[r2SCAN+rVV10] orthorhombic CdSnO2 (space group Pmn2_1): volume = 15.4 Å³/atom
[DFT (LDA)] hexagonal Ti4AlSnC2 (space group P-6m2): formation energy = -0.80 eV/atom
[HSEsol] monoclinic ordered Cu2Zn0.5Cd0.5SnS4 (space group C2), (001) in-plane biaxial strain of -1%: calculated smallest direct gap = 1.296 eV
[DFT-PBEsol] BaSnCuSe3 (space group P21/m), +1% biaxial strain in the (010) plane: density of states within about 0.4 eV of the Fermi level = 0.453 states/eV per atom, energy relative to the unstrained cell = 1.094 meV/atom, mean in-plane stress, positive in tension = 0.546 GPa
[DFT-PBEsol] tetragonal Cu2ZnTiS4 (space group I-4): elastic constant C33 = 109.5 GPa, elastic constant C44 = 26.90 GPa, Poisson's ratio (Hill average) = 0.387, longitudinal speed of sound in a polycrystal = 5.302 km/s, transverse speed of sound in a polycrystal = 2.277 km/s, elastic Debye temperature = 290.5 K
[hybrid DFT (HSE06)] CoGe (space group F-43m) (remark: doubtful: it includes the strain energy of another functional's geometry): formation energy = 0.89 eV/atom
[DFT-PBEsol] MgZrZn (space group P4/nmm): density of states within about 0.2 eV of the Fermi level = 0.564 states/eV per atom, Young's modulus (Hill average) = 97.18 GPa, elastic constant C11 = 120.8 GPa, elastic constant C12 = 40.50 GPa, elastic constant C13 = 54.94 GPa, elastic constant C33 = 88.58 GPa
[PBEsol+DMFT] L10 VRh, applied [110]–[001] shear of +2.25%: largest lasting moment of a d shell in the paramagnet = 0.397 μB, largest instantaneous moment of a d shell = 1.923 μB, mass enhancement of the quasiparticles = 1.375
[DFT-PBEsol] Sn3Si6C (space group Imm2), +0.5% biaxial strain in the (001) plane (remark: doubtful: the k-mesh, or the interpolation on it, may be too coarse): density of states within about 0.2 eV of the Fermi level = 0.133 states/eV per atom
[DFT-PBEsol] hexagonal americium tribromide (space group P6_3/m): formation energy = -1.77 eV/atom
[DFT-PBEsol] La2NiSnO6 (space group P4/mmm): calculated band gap = 0.00 eV
[AM05] hexagonal VCuO2 (space group P6_3/mmc), keeping the ScCuO2 lattice: density of states within about 0.2 eV of the Fermi level = 1.120 states/eV per atom, spin polarisation near the Fermi level = 100 %, largest spin moment on one atom = 1.894 μB
[hybrid DFT (HSE06)] monoclinic NiPtBi3 (space group P2_1/m), -0.75% uniaxial strain parallel to [001]: density of states within about 0.2 eV of the Fermi level = 0.426 states/eV per atom, energy relative to the unstrained cell = 0.002 meV/atom, uniaxial stress, positive in tension = -0.201 GPa
[DFT-PBEsol] Ir2Co3PtAl2 (space group Pmmm): density of states within about 0.2 eV of the Fermi level = 1.188 states/eV per atom, spin polarisation near the Fermi level = -28.05 %, largest spin moment on one atom = 1.537 μB
[DFT (r2SCAN)] monoclinic CoRuHf3Si4 (space group Cm): mean distance from the Ru site to its 3 nearest neighbours = 2.317 Å
[rVV10] trigonal Rh5Mn (space group P-3m1): volume = 14.0 Å³/atom
[hybrid DFT (HSE06)] rhombohedral Nb3Ru4Sn (space group R-3m): calculated band gap = 0.00 eV
[DFT-PBEsol] Li2TiF6 (space group P42/mnm): lowest optical phonon at the zone centre (negative if imaginary) = 70.16 cm⁻¹, mean electronic relative permittivity = 2.494, long-wavelength refractive index (mean over directions) = 1.579, birefringence (extraordinary less ordinary index) = 0.022
[DD-RSH-CAM] monoclinic KC2N2I (space group C2/m): calculated band gap = 7.81 eV
[DFT (r2SCAN)] orthorhombic HfVNi4Si4 (space group Cmmm), keeping the HfZrNi4Si4 lattice: magnetic moment = 0.19 μB/atom
[OFR2] CaFeSb2O6 (space group R3): calculated band gap = 0.00 eV
[DFT-PBEsol] tetragonal ordered Hf0.75Zr0.25O2 (space group P-4m2), (110) in-plane biaxial strain of -2%: energy relative to the unstrained cell = 13.64 meV/atom, mean in-plane stress, positive in tension = -10.15 GPa
[DFT (r2SCAN)] CuMo8 (space group I4/mmm), +1% uniaxial strain along [110]: volume = 15.3 Å³/atom
[rVV10] trigonal VPtSSe3 (space group P3m1) (remark: doubtful: the cell is unstable against strain in DFT): elastic constant C44 = 17.80 GPa, Poisson's ratio (Hill average) = 0.332